DFT results

| compound | case | theory | remark | est. post-escape outward K.E. of Mo (recoil energy 22.43 eV) [eV] | est. post-escape outward K.E. of Mo (recoil energy 24.47 eV) [eV] |
|---|---|---|---|---|---|
| O-doped ML MoS2, 0.7 nm⁻² of O on S sites | recoil ejection of Mo from the surface, Mo given momentum along the outward surface normal, 5 Mo-S and 1 Mo-O bonds to the rest of the surface, Δz = 1.63 Å below the highest atom, 1.40 nm² cell, 0 K | r2SCAN molecular dynamics | not checked against measurements | 1.40 | 3.87 |